DFT results

| compound | symmetry | case | functional | remark | result |
|---|---|---|---|---|---|
| monoclinic tungstic oxide | P21/c | rhodium at the tungsten position (Rh_{W}), chemical potentials referenced to the elemental phases | r2SCAN with HSE06 band edges | not checked against measurements | formation energy with Fermi level in mid gap 8.52 eV; most stable charge with Fermi level in mid gap -1 e |
| CH3OH on Ir(211) in the presence of preadsorbed acac (1.6 ligands/nm²) | - | 1.82 nm² cell, acac: acetylacetonate | rev-vdW-DF2 | this method missed its lab check on clean surfaces; the layer has a lower arrangement that the search missed; the search may have missed a lower arrangement of the layer; the clean surface's cell may differ in width | change in adsorption energy from the clean surface (positive if weaker) -0.17 eV |
| amorphous In-Zn oxide (In:Zn = 2:1) | - | O atom (bonded to 2 In and 2 Zn; 3.15 Å from the defect) at interstitial H (charge -1; as H on metal; nearest metals In at 1.8 Å, In at 1.9 Å, Zn at 2.9 Å, In at 3.0 Å and In at 3.2 Å) | LAK on r2SCAN geometries | such values missed their lab check; a learned potential made the glass; usually not the lowest form at this charge | quadrupole coupling C_Q of ¹⁷O -2.19 MHz |
| reactant complex of the gas-phase oxidative addition Rh(EtCp) + PH3 → RhH(EtCp)(PH2) | - | triplet state | ωB97M-V//ωB97X-D3(BJ) | not checked against measurements | enthalpy at 298 K relative to the separated reactants -141.6 kJ/mol |
| bare tetragonal SrTiO3(001), SrO-ended | - | ordered monolayer of the amine C8H19N (R-NH2 → RNH2*, R = octyl), 3.3 molecules per nm², 1 per cell | BEEF-vdW on rev-vdW-DF2 geometries | not checked against measurements | reaction energy per molecule (from the uncoated surface and the gas, negative if favourable) -0.99 eV |
| hexagonal Ti2AlN | P63/mmc | interstitial zinc (Zn_{i}) | DFT-r2SCAN | not checked against measurements | solution energy (against bulk Zn) 1.55 eV |
| MoO2Cl2* → MoO2Cl* + Cl* step on Si-terminated t-MoSi2(112) at a N(CH3)2 precoverage of 4.0 nm⁻² | - | periodic surface cell of 1.24 square nanometres | optB88-vdW//rev-vdW-DF2 | the same calculation in rev-vdW-DF2 missed its lab check on clean surfaces' barriers; the surface itself rearranges; it may split as it lands; the saddle has no imaginary mode on a rigid slab | activation barrier from the adsorbed reactant 0.15 eV |
| cubic cobalt | Fm-3m | interstitial bromine (Br_{i}), ferromagnetic, a further low-energy configuration, Br takes over an Co site and displaces the original Co atom, Br surrounded by 9 Co, host Co pushed off the lattice sites, 0.48 Å from the nearest ideal Co position | RPBE | rough, from a coarse k-mesh | relaxation volume 26.8 Å³ |